[r²SCAN on r²SCAN+rVV10 geometries] bare Ru(0001), surface Ru atom (bonded to 9 Ru, and to Al and C of the adsorbate; 0.1 Å above the adsorbate-free surface's top heavy atom; one of 3 alike) beside intact adsorbed AlMe3, coverage 0.99 per nm² (remark: at best metastable, as a reacted form is lower): Bader charge of Ru (ground state) = -0.15 e, Bader charge of Ru (with the core hole, counting its charge) = -0.38 e